Simulation summary

Task: estimate the GW (G₀W₀@PBE) result for trigonal HfSnS4 (hafnium tin sulfide) (space group #164) (ε_biax = -0.8% in the (0001) plane).
Answer: calculated band-gap energy 1.82 eV

Task: estimate the SCAN result for trigonal ScInN2 (scandium indium nitride) (space group #156) (ε_biax = +3.6% in the (0001) plane).
Answer: calculated band-gap energy 1.16 eV

Task: estimate the HSE06 result for cubic KO3Ta.
Answer: calculated band-gap energy 3.52 eV
As measured, KO3Ta (Pm-3m) has a band gap of 3.5 eV (perovskite).

Task: estimate the LDA result for MnP-type NiSi (space group #62) (ε_biax = -1% in the (100) plane).
Answer: calculated band-gap energy 0.00 eV
In the lab, unstrained NiSi (Pnma) shows a band gap of 0 eV (metallic, no gap).

Task: estimate the PBE result for hexagonal intermetallic AgIn (space group #187) (ε_biax = -2% in the (11-20) plane).
Answer: calculated band-gap energy 0.00 eV

Q: What does HSE06@PBE give for rhombohedral Hf2ZrS6 (hafnium zirconium sulfide) (space group #148) (ε_biax = +1% in the (0001) plane)?
A: The calculated band-gap energy is 1.79 eV.

Q: What does PBE0@PBE give for rhombohedral MgZnO2 (magnesium zinc oxide) (space group #166) (biaxially strained by -4.5% in the (0001) plane, cell otherwise fixed)?
A: The calculated band-gap energy is 5.84 eV.
In the lab, Mg0.5Zn0.5O (alloy) shows a band gap of 4.5 eV (film, metastable solid solution).

Q: What does r2SCAN give for rhombohedral O2S2ScTa (space group #166)?
A: The calculated band-gap energy is 0.21 eV.

Q: What does LDA give for T2-Al2C2Mg (space group #164) (ε_biax = -2.4% in the (11-20) plane)?
A: The calculated band-gap energy is 1.54 eV.

Task: estimate the r2SCAN result for orthorhombic W2MoO9 (tungsten molybdenum oxide) (space group #65) (ε_biax = -0.75% in the (001) plane).
Answer: calculated band-gap energy 0.56 eV

Task: estimate the r2SCAN+rVV10 result for rhombohedral LaFeO3 (lanthanum iron oxide) (space group #167).
Answer: calculated band-gap energy 0.00 eV

Task: estimate the r2SCAN result for rhombohedral intermetallic MgAl (space group #166) (-3% uniaxial deformation along [1-100]).
Answer: calculated band-gap energy 0.00 eV
As measured, unstrained MgAl (phase not stated) has a band gap of 0 eV (metallic, no gap).